Calculated properties

Compound; Symmetry; System; Theory; Remark; Result
tantalum carbide; P6̄2m; -; LDA; -; DOS near EF (about ±0.4 eV) 0.581 states/eV per atom
3R-MoSSe; R3m; biaxial ε∥ = -0.75%, (0001) plane; evGW0@PBEsol; -; calculated Eg (direct) 2.104 eV
Hf₃ZrCN₃; Pmmm; -; HSE06; -; lowest zone-centre optic mode frequency (negative when imaginary) 118.3 1/cm
ordered Ba₀.₅Sr₀.₅ZnSi₀.₅Sn₀.₅; P3m1; -; r2SCAN; doubtful; "phonon-limited basal-plane resistivity at 300 K 53.12 μΩ cm; phonon-limited resistivity along the c axis at 300 K 382.9 μΩ cm; electron-phonon mass enhancement parameter λ 0.257; electronic mean free path at T = 300 K 7.615 nm"
Ag₂PbBr₄; C2/m; biaxial ε∥ = +0.75%, (010) plane; MACE-MPA-0 (machine-learned potential); without LO-TO splitting; maximum zone-center phonon frequency (no LO-TO splitting) 152 1/cm
RbTlIn₂Se₂; P1̄; -; AM05; doubtful: it includes the strain energy of another functional's geometry; ΔHf -0.54 eV/atom
β-molybdenum monoboride; -; biaxial ε∥ = +3.6%, (100) plane; MACE-MPA-0 (machine-learned potential); -; "energy difference ΔE with respect to the unstrained lattice 47.22 meV per atom; average in-plane stress (tensile positive) 19.44 GPa"
LiNaHgF₆; P312; -; HSE06; -; DOS near EF (about ±0.2 eV) 0.809 states/eV per atom
Pt2Mo-type MoNi2; Immm; -4.5% biaxial strain in the (001) plane, other dimensions held; PET-OMAD-S (machine-learned potential); -; "energy difference ΔE with respect to the unstrained lattice 96.97 meV per atom; average in-plane stress (tensile positive) -32.77 GPa"
ordered K₀.₅Rb₁.₅LiBi; Pm; -; MACE-MPA-0 (machine-learned potential); -; bulk modulus 12 GPa
LaHCl₂; P6₃/mmc; -; rVV10; -; ΔHf -2.02 eV/atom
In₂Al₃N₃P₂; R3m; -; BLYP; -; calculated E_gap 0.00 eV
Sc3SeTe2; Immm; -; PBEsol; -; elastic Debye temperature θD 289.0 K
CuZnGaSe₃; Cm; -; HSE06; -; calculated Eg (direct) 1.199 eV
NaH₄WNS₄; I4̄; -; r²SCAN+D3(BJ); -; ΔHf -0.65 eV/atom
NbAuLi; Cmme; -; SevenNet-0 (machine-learned potential); doubtful: it relaxed to a cell whose proportions differ from the given one's by over 8%; "Voigt–Reuss–Hill shear modulus 12.87 GPa; VRH Young's modulus 36.38 GPa; stiffness matrix element C11 70.59 GPa; stiffness matrix element C12 67.75 GPa; stiffness matrix element C13 67.98 GPa; stiffness matrix element C33 85.47 GPa"